Simulation summary

[r²SCAN] Sr2Mg3Ag2 (C2/m), Al substituting for Mg (next to 4 Ag and 2 Mg), 1 out of 12: unit-cell edge length a = 11.53 Å, length of lattice vector b = 4.568 Å, unit-cell edge length c = 8.084 Å, ⟨d⟩ from the doped site to its 6 NNs = 2.847 Å, volume change per atom = -1.171 %
[PBEsol] YPd6Ga4 (P-6m2), Hg substituting for Ga (9-fold site), 1 out of 12: electronic density of states near the Fermi level (within about 0.4 eV) = 0.403 states/eV per atom